Calculated properties

1. half-Heusler BiNiY: r2SCAN+rVV10 crystal density 8.95 g/cm3, formation energy ΔE_cp relative to the most competing phases -6 meV atom⁻¹, cohesive energy E_c 4.70 eV/atom